Computed values

S2Sn3Te (P-3m1, No. 164), using the Pb3S2Te cell parameters
functional: DFT (LDA)
remark: without LO-TO splitting
top optical phonon: 207 cm-1

Fe3CoPd4Ni4 (Pmm2)
functional: EAM (force field)
remark: without LO-TO splitting
top optical phonon: 262 cm-1